rhombohedral lead cadmium tin selenide Pb2CdSnSe4 (No. 160) (+1.6% uniaxial strain along [0001]) was studied in DD-PBE0, where its calculated smallest direct gap equals 0.625 eV. Within PET-OMat-S (machine-learned potential), monoclinic Al2B4As3P3 (No. 8) is found to have a bulk modulus of 104 GPa. Within r²SCAN, tetragonal gallium indium aluminum nitride GaIn2AlN4 (No. 82) is found to have a volume of 13 Å³/atom. orthorhombic intermetallic ScPdCu2Ni2 (No. 44) was studied in HSEsol, where its density of states within about 0.4 eV of the Fermi level equals 0.362 states/eV per atom, its highest zone-centre vibration of the computed cell equals 366.8 cm⁻¹ and its energy of mixing from ScPdNi4 and ScPdCu4 in the F-43m structure equals -25.78 meV/atom. cubic Ni6BSn2 (No. 225) was studied in PBEsol, where its Poisson's ratio (Hill average) equals 0.377, its longitudinal speed of sound in a polycrystal equals 5.240 km/s, its transverse speed of sound in a polycrystal equals 2.332 km/s and its elastic Debye temperature equals 343.7 K. monoclinic MgPb2Br5Cl (No. 8) was studied in r²SCAN, where its static dielectric constant equals 13. hexagonal Nb4B2SnSb (No. 187) (on the lattice of Nb4B2SnAs) was studied in HISS, where its density of states within about 0.2 eV of the Fermi level equals 0.225 states/eV per atom. Within optPBE-vdW, RuPtAl2 (P4/mmm) is found to have a bulk modulus of 197 GPa. Within PBEsol, cubic cerium aluminum nitride Ce3AlN (No. 221) is found to have a volume of 22 Å³/atom. Within rev-vdW-DF2, Mn3PtN (P-4m2) (remark: doubtful: it includes the strain energy of another functional's geometry) is found to have a formation energy of -0.4 eV/atom. In3Al2As5 (R3m) (at 3 GPa) was studied in HSE06, where its lattice constant a equals 4.136 Å, its lattice constant c equals 50.82 Å, its density equals 5.115 g/cm³, its mean distance to the nearest neighbour equals 2.505 Å, its shortest distance from As to its first shell of neighbours equals 2.419 Å and its longest distance from As to its first shell of neighbours equals 2.611 Å. monoclinic CsRbCdZn2O4 (No. 8) was studied in PBEsol, where its static dielectric constant equals 14. tetragonal Zn2GeTe4 (No. 82) was studied in PBEsol, where its lowest optical phonon at the zone centre (negative if imaginary) equals 52.90 cm⁻¹. cubic magnesium scandium carbide Mg2Sc6C (No. 225) (on the lattice of Mg2Sc6O) was studied in HSE06, where its density of states within about 0.2 eV of the Fermi level equals 0.519 states/eV per atom. Cd4ZnSeTe4 (R3m) was studied in HSE06, where its lattice constant a equals 4.520 Å, its lattice constant c equals 55.53 Å, its density equals 5.601 g/cm³ and its mean distance to the nearest neighbour equals 2.733 Å. Within PET-MAD-S 1.6 (machine-learned potential), orthorhombic intermetallic Nb3MoRu2 (No. 65) (-1.5% biaxial strain in the (001) plane) is found to have an energy relative to the unstrained cell of 8.180 meV/atom and a mean in-plane stress, positive in tension of -5.428 GPa. Within MACE-MPA-0 (machine-learned potential), triclinic RbB3S5 (No. 1) is found to have a shear modulus (Hill average) of 10.96 GPa, a Young's modulus (Hill average) of 28.36 GPa, a Poisson's ratio (Hill average) of 0.294, a longitudinal speed of sound in a polycrystal of 4.064 km/s, a transverse speed of sound in a polycrystal of 2.196 km/s and an elastic Debye temperature of 258.2 K. cubic intermetallic NiAg7 (No. 225) was studied in SevenNet-l3i5 (machine-learned potential), where its longitudinal speed of sound in a polycrystal equals 3.967 km/s, its transverse speed of sound in a polycrystal equals 1.794 km/s and its elastic Debye temperature equals 233.5 K. tetragonal ordered In0.8Ga0.2P (No. 82) was studied in optB86b-vdW, where its electron effective mass equals 0.05 m_e. Within HSE06, tetragonal B4P2AsSb (No. 115) (-4.5% uniaxial strain along [001], other dimensions held) is found to have a calculated smallest direct gap of 1.257 eV. Within PBEsol, hexagonal scandium telluride Sc2Te (No. 194) (remark: without LO-TO splitting) is found to have a highest zone-center phonon of 260 cm-1. Within HSE06, cubic intermetallic CuAl3 (No. 223) is found to have a density of states within about 0.2 eV of the Fermi level of 0.350 states/eV per atom. Within PET-OMAD-S (machine-learned potential), orthorhombic ZrTiGe2O8 (No. 71) is found to have a volume of 11 Å³/atom. Within mBEEF, tetragonal cadmium tin selenide Cd4SnSe5 (No. 139) is found to have a calculated band gap of 0.0 eV.